r²SCAN+rVV10 run on amorphous Al2O3 with a surface F density of 7.2 nm⁻², reaction MoCl5 → MoCl4* + Cl*, slab cell with a surface area of 1.11 nm² (remark: this method missed its lab check on barriers; one patch of a glass that a learned potential made; the saddle may be that of another motion; the slab has a lower form) finished: energy of the transition state with respect to the separated reactants = -0.33 eV